DFT results

r²SCAN run on amorphous GaZnO_x (Ga/Zn = 2/1), Ga atom (bonded to 4 O; to 5 O without the defect; 2.59 Å from the defect) at an O vacancy (charge +2; the missing O was bonded to 3 Ga; nearest metals Ga at 2.1 Å, Ga at 2.1 Å, Ga at 2.6 Å, Ga at 2.8 Å and Zn at 2.9 Å) (remark: such values missed their lab check; a learned potential made the glass) finished: quadrupole coupling C_Q of ⁷¹Ga = 14.2 MHz, field-gradient asymmetry η = 0.86
LAK on r²SCAN geometries run on amorphous In-Ga-Zn-O (In:Ga:Zn = 2:3:1), Ga atom (bonded to 4 O; 3.52 Å from the defect) at an O vacancy (charge +2; the missing O was bonded to 1 In and 2 Ga; nearest metals In at 2.0 Å, Ga at 2.3 Å, Ga at 2.5 Å, Ga at 3.5 Å and Ga at 3.7 Å) (remark: such values missed their lab check; a learned potential made the glass; includes a lasting rearrangement of the glass) finished: quadrupole coupling C_Q of ⁷¹Ga = -8.8 MHz